one-shot HSE06 on r²SCAN+rVV10 orbitals and geometries gives a freestanding polar orthorhombic (Pmn2_1) HfO2 (011) slab with 5 cation layers (indexed on a 3.4 × 5.1 × 3.8 Å cell, with 1 HF taken up on each face per 43 Å² cell, faces named by its polarization as cut) (remark: not checked against measurements; the film left that phase as it relaxed, and what it became depends on the search; rough, as the bare film leaves this phase) an adsorption energy per HF relative to the bare film (negative if favorable) of -2.025 eV.
one-shot HSE06 on r²SCAN+rVV10 orbitals and geometries gives an unsupported (112) nanosheet comprising 8 cationic layers of t-Hf0.5Zr0.5O2 (P42/nmc) (indexed on a 3.6 × 3.6 × 5.2 Å cell, Hf and Zr in alternate planes, with 5 H2O taken up on each face per 37 Å² cell) (remark: the same calculation in r2SCAN+rVV10 missed its lab check; it may have no barrier to the lower form; rough, as the bare film leaves this phase; only metastable) an adsorption energy per H2O relative to the bare film (negative if favorable) of -0.896 eV.